Simulation summary

trigonal CrS2Se2Ta in P3m1, -0.75% (0001) biaxial strain
functional: DFT (LDA)
density of electronic states g(E) within roughly 0.2 eV on either side of the Fermi level: 0.496 states/eV per atom

orthorhombic AsMoP in Cmc2_1, uniaxial strain ε = +2.4% along [100]
functional: DFT-PBE
density of electronic states g(E) within roughly 0.2 eV on either side of the Fermi level: 0.204 states/eV per atom
strain energy: 6.139 meV atom⁻¹
stress along the uniaxial loading direction (positive for tension): 5.114 GPa

orthorhombic CoNiSi2 in Pmn2_1
functional: DFT (LDA)
density of electronic states g(E) within roughly 0.2 eV on either side of the Fermi level: 0.328 states/eV per atom

rhombohedral Cr3Mo3Si2 in R32, uniaxial strain ε = -3% along [0001]
functional: revPBE
density of electronic states g(E) within roughly 0.2 eV on either side of the Fermi level: 0.634 states/eV per atom

WSbI in P-6m2
functional: rev-vdW-DF2
density of electronic states g(E) within roughly 0.2 eV on either side of the Fermi level: 0.932 states/eV per atom

rhombohedral CHfN4Zr4 in R-3m, uniaxial strain ε = +4.5% along [0001]
functional: DFT-PBE
density of electronic states g(E) within roughly 0.2 eV on either side of the Fermi level: 0.281 states/eV per atom

orthorhombic Bi2Mg in Cmcm
functional: DFT-PBEsol
remark: doubtful
density of electronic states g(E) within roughly 0.2 eV on either side of the Fermi level: 0.524 states/eV per atom

FeNiB in Ima2, +3.6% biaxial strain in the (001) plane, other dimensions held
functional: DFT-PBEsol
density of electronic states g(E) within roughly 0.2 eV on either side of the Fermi level: 0.773 states/eV per atom
spin polarisation near the Fermi level: -39.23 %
maximum local spin moment: 2.063 μ_B
average in-plane stress (σxx + σyy)/2 (tensile > 0): 17.09 GPa

Sr2HfTaO6 in P4/mmm
functional: DFT-PBEsol
density of electronic states g(E) within roughly 0.2 eV on either side of the Fermi level: 0.222 states/eV per atom
G_VRH: 85.82 GPa
Young's modulus E in the Hill approximation: 222.8 GPa
c11: 291.6 GPa
c12: 174.7 GPa
c13: 83.86 GPa

rhombohedral C3Ge2 in R3m
functional: SCAN
density of electronic states g(E) within roughly 0.2 eV on either side of the Fermi level: 0.123 states/eV per atom

HfZrTi2N4 in Cmmm, +4.5% biaxial strain in the (001) plane, other dimensions held
functional: DFT-PBE
density of electronic states g(E) within roughly 0.2 eV on either side of the Fermi level: 0.501 states/eV per atom
strain energy: 76.58 meV atom⁻¹
average in-plane stress (σxx + σyy)/2 (tensile > 0): 22.68 GPa

delta′-NNb in P6_3/mmc, pressurized to 20 GPa
functional: DFT (r2SCAN)
density of electronic states g(E) within roughly 0.2 eV on either side of the Fermi level: 0.171 states/eV per atom
mean Fermi velocity ⟨vF⟩: 4.792 10⁵ m/s